Computed values

When PdAu3N in Pm-3m is calculated with SevenNet-l3i5 (machine-learned potential) (remark: without LO-TO splitting), the maximum zone-center phonon frequency (no LO-TO splitting) is 462 1/cm.